Computed values

rock-salt SrTe (Fm-3m), +3% biaxial strain in the (001) plane, other dimensions held; SCAN; hole mass (harmonic mean over directions): 0.400 m_e; energy relative to the unstrained cell: 17.52 meV/atom; mean in-plane stress, positive in tension: 2.316 GPa
Pt$_3$Ag$_5$ (Pm, No. 6); WC; density of states within about 0.2 eV of the Fermi level: 0.488 states/eV per atom
Na2BaMgP2O8 (P-3); GGA-PBE (remark: without LO-TO splitting); highest zone-center phonon frequency: 1069 cm-1
VHfZrNbO8 (No. 82), at 4.5 GPa; r²SCAN; net magnetic moment: 0.17 μB/atom